DFT results

Compound & Space group & System & Functional & Remark & Result \\
\hline
theta-Al$_{2}$O$_{3}$ & - & aluminum monovacancy, charge -1, spin 1, on the Al site with 4 O at a mean 1.77 Å, about C2h symmetry, nucleus: O with 4 Al at 1.80 to 2.05 Å, 2.62 Å from the atom with the most spin, mean of 4 alike & r2SCAN on HSE06 geometries & in a test radical the isotropic part was over 25% off the all-electron value & ¹⁷O isotropic hyperfine coupling constant -4.36 MHz; uniaxial hyperfine constant b of the oxygen-17 nucleus (A∥ = a + 2b) -3.29 MHz \\
monoclinic HfO$_{2}$ & - & chromium atom occupying a hafnium lattice site, charge -1, spin 3/2, about C1 symmetry, nucleus: O with 1 Cr at 2.04 Å and 2 Hf at 2.05 to 2.12 Å, 2.04 Å from the atom with the most spin & DD-PBE0 on HSE06 geometries & - & ¹⁷O isotropic hyperfine coupling constant 3.63 MHz; uniaxial hyperfine constant b of the oxygen-17 nucleus (A∥ = a + 2b) 1.28 MHz; nuclear quadrupole coupling constant of ¹⁷O -2.66 MHz; N↑ − N↓ in the atom's Voronoi cell 0.012 electrons \\
alpha-quartz SiO2 & P3221 & Al on Si's site next to a vacancy of O, charge 0, spin 1/2, about C1 symmetry, nucleus: O with 1 Si at 1.60 Å and 1 Al at 1.68 Å, 3.35 Å from the atom with the most spin & DFT-HSE06 & this charge is never the stable one & ¹⁷O isotropic hyperfine coupling constant -22.7 MHz; uniaxial hyperfine constant b of the oxygen-17 nucleus (A∥ = a + 2b) -4.94 MHz; nuclear quadrupole coupling constant of ¹⁷O -3.74 MHz; asymmetry parameter η 0.06; N↑ − N↓ in the atom's Voronoi cell 0.033 electrons; s-projected spin magnetization within the atom's PAW sphere 0.003 electrons \\